When an O atom (bonded to 2 In, 1 Ga and 1 Zn; 3.98 Å from the defect) at an O vacancy (charge 0; the missing O was bonded to 2 In, 1 Ga and 1 Zn; nearest metals In at 1.9 Å, Zn at 2.0 Å, Ga at 2.0 Å, In at 2.1 Å and Zn at 3.3 Å) in amorphous InGaZnO<sub>4</sub> is calculated with LAK on r²SCAN geometries (remark: such values missed their lab check; a learned potential made the glass), the nuclear quadrupole coupling constant C_Q of ¹⁷O is -2.98 MHz.